Computed values

formula & symmetry & functional & result \\
\hline
Zr2MoPd & P4/mmm & r2SCAN & mass density 8.62 g/cm^3; energy relative to competing phases -6 meV/atom; cohesive energy 5.69 eV/atom; DOS at EF 0.61 per eV per atom \\
SrGeSe2 & Pmc21 & r2SCAN+rVV10 & mass density 5.12 g/cm^3; energy relative to competing phases 42 meV/atom; cohesive energy 4.15 eV/atom \\
Ca3YPd4 & P4/mmm & r2SCAN & mass density 6.10 g/cm^3; energy relative to competing phases 2 meV/atom; cohesive energy 4.08 eV/atom; DOS at EF 0.33 per eV per atom \\
Sr3Ag2 & P4/mbm & SCAN & mass density 4.74 g/cm^3; DOS at EF 0.77 per eV per atom \\
full-Heusler Ni2ZrGa & - & PBEsol & mass density 8.42 g/cm^3; energy relative to competing phases 54 meV/atom; DOS at EF 0.83 per eV per atom \\
BeHgSi2P4 & I-4 & r2SCAN & mass density 4.29 g/cm^3; energy relative to competing phases 36 meV/atom; cohesive energy 3.64 eV/atom \\
SrMg2As2 & P-3m1 & r2SCAN & mass density 3.81 g/cm^3; energy relative to competing phases -126 meV/atom; cohesive energy 3.35 eV/atom \\
Ta2Se & P4/nmm & r2SCAN+rVV10 & mass density 12.94 g/cm^3; energy relative to competing phases -4 meV/atom; cohesive energy 7.00 eV/atom; DOS at EF 0.62 per eV per atom \\